Computed values

We ran r²SCAN on Sn diffusion along the Σ11 (113)[1-10] symmetric tilt grain boundary in fcc Rh (remark: this method missed its lab check) and found that its energy barrier for migration along [1-10] of the pair formed by Sn on a Rh site and a Rh vacancy is 1.31 eV and its energy barrier for migration along [33-2] of the pair formed by Sn on a Rh site and a Rh vacancy is 2.09 eV.